{"compound": "pristine Mo(110)", "system": "C atom (bonded to 3 H and O; one of 4 alike) of intact adsorbed Hf(OMe)4, adsorbate coverage of 0.89 per nm²", "method": "r²SCAN ΔSCF on r²SCAN+rVV10 geometries", "remark": "not checked against measurements", "core-level C 1s binding-energy shift (relative to C bonded to 3 H and O in gaseous Hf(OMe)4, after adding the adsorbate-free surface's work function) [eV]": -1.23, "initial-state part of the C 1s shift (relative to C bonded to 3 H and O in gaseous Hf(OMe)4, after adding the adsorbate-free surface's work function) [eV]": 1.18, "final-state (screening) part of the C 1s shift (relative to C bonded to 3 H and O in gaseous Hf(OMe)4, after adding the adsorbate-free surface's work function) [eV]": -2.41}
{"compound": "Ru(0001) with one hcp-bound O atom per four top-layer Ru atoms (2×2 periodicity)", "system": "C atom (bonded to 3 H and C; 2.4 Å above the adsorbate-free surface's top heavy atom) of intact adsorbed C2H6, adsorbate coverage of 0.99 per nm²", "method": "r²SCAN ΔSCF on r²SCAN+rVV10 geometries", "remark": "not checked against measurements", "C 1s core-level shift relative to C bonded to 3 H and one C in gas-phase C2H6 after adding the work function of the adsorbate-free surface [eV]": -1.14, "initial-state contribution to the C 1s core-level shift relative to C bonded to 3 H and C in gas-phase C2H6 (work function of the adsorbate-free surface added) [eV]": 0.82, "screening contribution to the C 1s binding energy shift with respect to C bound to 3 H and C in gaseous C2H6 (adsorbate-free surface work function added) [eV]": -1.96}
{"compound": "(101) surface of α-cristobalite SiO2 with a single-silanol density of 4.9 nm⁻²", "system": "C atom (in C4H12NSi; bonded to 3 H and N; one of 2 alike) of the adsorbed product of the step O-H* + SiMe2(NMe2)2 → O-SiMe2(NMe2)* + HNMe2, adsorbate coverage of 0.61 per nm²", "method": "r²SCAN ΔSCF on r²SCAN+rVV10 geometries", "remark": "not checked against measurements; the product may have lower forms", "C 1s binding energy shift relative to C bonded to 3 H and one N in gas-phase SiMe2(NMe2)2 [eV]": 0.25, "initial-state contribution to the C 1s core-level shift relative to C bonded to 3 H and N in gas-phase SiMe2(NMe2)2 [eV]": 0.86, "relaxation part of the C 1s BE shift with respect to C bonded to 3 H and one N in gas-phase BDMADMS [eV]": -0.61}
{"compound": "pristine Cu(111)", "system": "C atom (bonded to 3 H and C) of intact adsorbed MeCHO, adsorbate coverage of 1.14 per nm²", "method": "PBEsol ΔSCF on r²SCAN+rVV10 geometries", "remark": "not checked against measurements; the hole is probably overscreened in this small cell; a charge-transfer final state, so the main line may lie higher", "core-level C 1s binding-energy shift (relative to C bonded to 3 H and C in gaseous MeCHO, after adding the adsorbate-free surface's work function) [eV]": -0.63}
{"compound": "4H-SiC", "space_group": "#186", "system": "point defect Si_i, 4H polytype, charge +4, atom: C with 5 Si at 1.83 to 2.02 Å, 1.8 Å from the defect", "method": "r²SCAN ΔSCF", "remark": "such values missed their lab check", "C 1s core-level shift relative to the same site in the perfect crystal [eV]": 2.99, "C 1s core-level binding energy shift relative to the average over C sites in the perfect crystal [eV]": 2.96, "initial-state contribution to the C 1s core-level shift relative to the same site in the perfect crystal [eV]": 3.15, "core-hole screening component of the carbon 1s XPS chemical shift vs. the same crystallographic site in the defect-free crystal [eV]": -0.16}
{"compound": "β-Si3N4(0001) surface with 6.0 NH2 and 6.0 NH groups per nm²", "system": "C atom (bonded to 3 H and C; one of 2 alike) of intact adsorbed ZnEt2, adsorbate coverage of 0.67 per nm²", "method": "HSE06 ΔSCF on r²SCAN+rVV10 geometries", "remark": "not checked against measurements", "core-level C 1s binding-energy shift (relative to C bonded to 3 H and C in gaseous ZnEt2) [eV]": -1.78}
{"compound": "pristine Ir(111)", "system": "C atom (in C14H17Ru; bonded to H and C, and to 2 Ir of the surface) of reacted Ru(EtCp)2 (split into C14H17Ru (on Ir) and H (on Ir)), adsorbate coverage of 0.98 per nm²", "method": "r²SCAN ΔSCF on r²SCAN+rVV10 geometries", "remark": "not checked against measurements; other products may be lower", "shift in carbon 1s binding energy from that of carbon bonded to H, 2 C and Ru in gaseous bis(ethylcyclopentadienyl)ruthenium, 1.43, 1.43 and 2.18 Å from its non-hydrogen neighbors, once the adsorbate-free surface's work function is added [eV]": -0.55, "initial-state part of the C 1s shift (relative to C bonded to H, 2 C and Ru in gaseous Ru(EtCp)2, 1.43, 1.43 and 2.18 Å from its heavy neighbours, after adding the adsorbate-free surface's work function) [eV]": 2.30, "final-state (screening) part of the C 1s shift (relative to C bonded to H, 2 C and Ru in gaseous Ru(EtCp)2, 1.43, 1.43 and 2.18 Å from its heavy neighbours, after adding the adsorbate-free surface's work function) [eV]": -2.85}
{"compound": "non-crystalline Al2O3 carrying 7.2 OH per nm² of surface", "system": "C atom (in C2H4O; bonded to 3 H and C) of reacted MeCHO (bonded to the surface, from which H2O came loose), adsorbate coverage of 0.90 per nm²", "method": "PBEsol ΔSCF on r²SCAN+rVV10 geometries", "remark": "not checked against measurements; one small patch, and a learned potential made the glass; the surface is metastable, as it has a lower form; other products may be lower", "core-level C 1s binding-energy shift (relative to C bonded to 3 H and C in gaseous MeCHO) [eV]": -1.69}
{"compound": "Si0.5Ge0.5(100)-(2×1), with one H on each dimer atom", "system": "C atom (in CH3; bonded to 3 H, and to Si of the surface) of reacted CH2 (turned into CH3 (with H from the slab, on Si)), coverage 0.82 per nm²", "method": "r²SCAN ΔSCF on r²SCAN+rVV10 geometries", "remark": "not checked against measurements; one random arrangement of the alloy; other products may be lower", "XPS chemical shift of C 1s vs. C bonded to 4 H in CH4(g) [eV]": -2.08, "initial-state C 1s chemical shift referenced to C bonded to 4 H atoms in the free CH4 molecule [eV]": 0.71, "final-state relaxation contribution to the C 1s chemical shift from carbon bonded to 4 hydrogen atoms in the free CH4 molecule [eV]": -2.79}
{"compound": "clean Si(100)-p(2×2) with buckled dimers", "system": "C atom (bonded to 3 H and N; one of 6 alike) of intact adsorbed Al(NMe2)3, adsorbate coverage of 0.85 per nm²", "method": "PBEsol ΔSCF on r²SCAN+rVV10 geometries", "remark": "not checked against measurements", "binding-energy shift of the C 1s photoelectron peak relative to C attached to 3 H and one N in gaseous tris(dimethylamino)alane [eV]": -0.29}
{"compound": "fluorinated monoclinic HfO2(-111), with 18.3 F per nm²", "system": "C atom (bonded to H and 2 C) of intact adsorbed acetylacetone (enol), coverage 0.76 per nm²", "method": "r²SCAN ΔSCF on r²SCAN+rVV10 geometries", "remark": "not checked against measurements; the surface is metastable, as it has a lower form; a bond of the surface opens", "ΔBE(C 1s) vs. C bonded to H and 2 C in Hacac(g) [eV]": 1.83, "initial-state part of the C 1s shift (relative to C bonded to H and 2 C in gaseous Hacac) [eV]": 2.83, "final-state (screening) part of the C 1s shift (relative to C bonded to H and 2 C in gaseous Hacac) [eV]": -1.00}
{"compound": "pristine (001) facet of C54-type TiSi2", "system": "C atom (bonded to 3 H and Si; one of 3 alike) of intact adsorbed SiHMe3, adsorbate coverage of 0.64 per nm²", "method": "RPBE ΔSCF on r²SCAN+rVV10 geometries", "remark": "not checked against measurements; the thin slab distorts; the surface is metastable, as it has a lower form; at best metastable, as a reacted form is lower; the hole is probably overscreened in this small cell", "core-level C 1s binding-energy shift (relative to C bonded to 3 H and Si in gaseous SiHMe3, after adding the adsorbate-free surface's work function) [eV]": -1.21}